Calculated properties

single Ir atom on unsupported monolayer hexagonal BN with one B vacancy at 4% equibiaxial tensile strain by rev-vdW-DF2 on r²SCAN+rVV10 geometries (remark: not checked against measurements; leaving the opening costs more) -> out-of-plane migration barrier through the layer from the landing site 1.10 eV
one Pt atom on free-standing pristine monolayer 1T-HfS2 by r²SCAN+rVV10 (remark: not checked against measurements; may not be converged) -> out-of-plane migration barrier through the layer from the landing site 2.36 eV
one Re atom on free-standing graphene with a 21.8° tilt boundary of pentagons and heptagons by RPBE on r²SCAN+rVV10 geometries (remark: not checked against measurements; assumes that the spin changes freely) -> out-of-plane migration barrier through the layer from the landing site 2.45 eV
one Hf atom on suspended graphene with a V2 defect whose 4 dangling-bond atoms are exchanged alternately for N and O by rev-vdW-DF2 on r²SCAN+rVV10 geometries (remark: not checked against measurements; a trap on the path costs more to leave; leaving the opening costs more) -> out-of-plane migration barrier through the layer from the landing site 2.55 eV
single Y atom on suspended single-layer 1T-SnS2 with one V_S in the top face by rev-vdW-DF2 on r²SCAN+rVV10 geometries (remark: not checked against measurements; a trap on the path costs more to leave; from below, a trap on the path costs more to leave) -> E_a for penetration of the sheet from above, from the landing site 0.53 eV, E_a for penetration of the sheet from below, from the landing site 1.19 eV
one Cs atom on free-standing graphene with a six-atom hole (one ring) by RPBE on r²SCAN+rVV10 geometries (remark: not checked against measurements; leaving the opening costs more) -> out-of-plane migration barrier through the layer from the landing site 0.68 eV
one Na atom on suspended graphene with a V2 defect whose 4 dangling-bond atoms are exchanged alternately for N and O by r²SCAN+rVV10 (remark: not checked against measurements; leaving the opening costs more) -> out-of-plane migration barrier through the layer from the landing site 1.08 eV
one Ru atom on a free-standing trigonal-prismatic (1H) MoSe2 monolayer missing one Se atom from its upper face by HSE06+rVV10 on r²SCAN+rVV10 geometries (remark: not checked against measurements; from below, a trap on the path costs more to leave; assumes that the spin changes freely) -> E_a for penetration of the sheet from above, from the landing site 3.32 eV, E_a for penetration of the sheet from below, from the landing site 0.78 eV